Calculated properties

## amorphous SiO2 with 4.1 OH per nm², band of the antisymmetric Si-Cl stretch of Cl bonded to Si (one mode per cell) at the reacting site before the step O-H* + O-Si(nPr)Cl2* → (O)2Si(nPr)Cl* + HCl (earlier: Si(nPr)Cl3 binds at O-H and loses Cl as HCl), 1.5 nm² cell
r²SCAN+rVV10 results
remark: such values missed their lab check in r2SCAN+rVV10; one small patch, and a learned potential made the glass
vibrational frequency in the harmonic approximation: 578 cm^-1
ω_harm (D in place of H): 572 cm^-1